Computed values

PdAuCu3(001) surface [C2/c], 6.5 Å slab / SevenNet-l3i5 (machine-learned potential) / surface energy 1.09 J/m²
RbCrSe2(11-20) surface [P-3m1], 7.6 Å slab / SevenNet-0 (machine-learned potential) / surface energy 0.28 J/m²
NiGeO3(0001) surface [R-3], 13.6 Å slab / CHGNet 0.3.0 (machine-learned potential) / surface energy 0.61 J/m²
Nb4W3Mo2 [P-3m1], (10-10) surface, 11.7 Å film / r2SCAN / surface energy 3.22 J/m²
RbK5As2 [P3m1], (11-20) surface, 14.4 Å film / HSEsol (remark: doubtful: it includes the strain energy of another functional's geometry) / surface energy 0.27 J/m²
PtAu3(11-20) surface [R-3m], 8.5 Å slab / LDA (remark: doubtful: it includes the strain energy of another functional's geometry) / surface energy 1.94 J/m²
YCoSn(100) surface [Pnma], 14.4 Å slab / HSE06 (remark: doubtful: it includes the strain energy of another functional's geometry) / surface energy 1.47 J/m²
VRuGa(110) surface [I4mm], 10.6 Å slab / LDA (remark: doubtful: it includes the strain energy of another functional's geometry) / surface energy 2.11 J/m²
CaPtP(11-20) surface [P-6m2], 16.1 Å slab / r²SCAN+D3(BJ)+SOC (remark: doubtful: it includes the strain energy of another functional's geometry) / surface energy 1.53 J/m²
Au4Ag3Sn2(100) surface [C2/m], 4.4 Å slab / HSE06 (remark: doubtful: it includes the strain energy of another functional's geometry) / surface energy 0.72 J/m²
SrAu2Cu(10-10) surface [R-3m], 7.7 Å slab / HSE06 (remark: doubtful: it includes the strain energy of another functional's geometry) / surface energy 0.84 J/m²
ScAgSe2(10-10) surface [P-3m1], 13.4 Å slab / LAK (remark: doubtful: it includes the strain energy of another functional's geometry) / surface energy 0.54 J/m²
Nb8Fe(001) surface [Fmmm], 13.6 Å slab / HSE06 (remark: doubtful: it includes the strain energy of another functional's geometry) / surface energy 2.44 J/m²
Pb4SnS5(11-20) surface [R-3m], 8.3 Å slab / PBEsol / surface energy 0.33 J/m²
BaRh2Zn2(100) surface [I4/mmm], 11.2 Å slab / HISS (remark: doubtful: it includes the strain energy of another functional's geometry) / surface energy 1.09 J/m²
ordered Cd0.25Hg0.75Te(11-20) surface [R3m], 11.5 Å slab / PET-OMat-S (machine-learned potential) / surface energy 0.12 J/m²
K2TiBr4I2(001) surface [C2/m], 6.2 Å slab / r2SCAN / surface energy 0.07 J/m²
Pd2In(100) surface [Pnma], 11.3 Å slab / WC (remark: doubtful: it includes the strain energy of another functional's geometry) / surface energy 1.42 J/m²
FeCo2Ni(11-20) surface [R3m], 3.7 Å slab / BLYP (remark: doubtful: it includes the strain energy of another functional's geometry) / surface energy 2.07 J/m²
PtPdCu2(110) surface [Fm-3m], 8.4 Å slab / r²SCAN+SOC / surface energy 1.71 J/m²
B-Ta2O5 [C2/c], (001) surface, 8.0 Å film / HSEsol (remark: doubtful: it includes the strain energy of another functional's geometry) / surface energy 1.75 J/m²
VBiO3 [Pnma], (100) surface, 11.2 Å film / LDA+U (remark: doubtful: it includes the strain energy of another functional's geometry) / surface energy 1.57 J/m²
Ca3Ir4Sn4(100) surface [I-43m], 8.0 Å slab / HSEsol (remark: doubtful: it includes the strain energy of another functional's geometry) / surface energy 1.54 J/m²
GaVO4 (gallium vanadate) [Cmcm], (110) slab, 13.8 Å slab / r2SCAN / surface energy 2.21 J/m²
Pd4Ni5(100) surface [I4/mmm], 7.8 Å slab / MEAM (force field) / surface energy 1.77 J/m²
TiNiP [Pnma], (001) surface, 13.7 Å film / HSE06 (remark: doubtful: it includes the strain energy of another functional's geometry) / surface energy 2.49 J/m²
Ti3Mo2Pt [P4/mmm], (110) surface, 4.4 Å film / PET-OMat-S (machine-learned potential) / surface energy 1.99 J/m²
MgLaAg2 [P63/mmc], (11-20) surface, 9.6 Å film / PET-OMat-S (machine-learned potential) / surface energy 0.79 J/m²
TiVGe(100) surface [Pnma], 6.6 Å slab / MACE-MPA-0 (machine-learned potential) / surface energy 2.32 J/m²
Au2Cu13(100) surface [P-1], 10.7 Å slab / HSE06 (remark: doubtful: it includes the strain energy of another functional's geometry) / surface energy 1.48 J/m²
Rb2NaIrBr6(10-10) surface [P-3m1], 19.1 Å slab / HSE06 / surface energy 0.08 J/m²
Ag5Sn [Cmmm], (010) surface, 6.0 Å film / MACE-MPA-0 (machine-learned potential) / surface energy 0.90 J/m²